First-principles data

[DFT (LDA)] NaCl-type BaO, under 2 GPa: V/N = 20 Å³ per atom
[DFT-PBEsol] LaYAlGaO6 [R3]: theoretical direct band gap = 4.479 eV
[PET-MAD-S 1.6 (machine-learned potential)] BiCd3PAs2 [#187]: V/N = 30 Å³ per atom
[DFT-PBE] ordered Ba0.5Sr0.5TiO3 [#38], -1.5% strain applied along the [001] axis: a-axis length = 3.970 Å, b-axis lattice constant = 7.949 Å, unit-cell parameter c = 8.130 Å, crystallographic density Dx = 5.394 g/cm3, average nearest-neighbor distance = 2.084 Å, min. Sr–1NN distance = 2.713 Å